r²SCAN with HSE06 band edges run on ordered Hf0.5Zr0.5O2 (No. 4), Zn_i, an ordered alloy (remark: a lower state may be missing) finished: 0–0 transition energy for hole capture starting from charge state 0 = 3.96 eV, relaxation energy E_rel (hole capture, initial charge 0) = 1.18 eV, avg. phonon energy (h⁺ capture at q = 0) = 59 meV, lower bound on the electron–phonon coupling strength (Huang–Rhys S) for hole capture at defect charge 0 = 20.1, classical barrier for nonradiative hole capture in charge state 0 = 1.63 eV, full width at half maximum of the emission band at 300 K for hole capture at charge 0 = 0.69 eV
r²SCAN ΔSCF run on diamond cubic Si (No. 227), F_i–S_Si complex, charge +1, atom: Si with 1 S at 2.30 Å and 3 Si at 2.34 to 2.37 Å, 2.3 Å from the defect (remark: such values missed their lab check; one k-point can split like atoms by about 0.3 eV; the frozen core may make Si's shifts 10 to 20% too large) finished: Si 2p core-level shift relative to the perfect crystal = 1.04 eV, initial-state Si 2p binding-energy shift with respect to the pristine crystal = 1.09 eV, final-state relaxation contribution to the Si 2p BE shift from the perfect-lattice value = -0.05 eV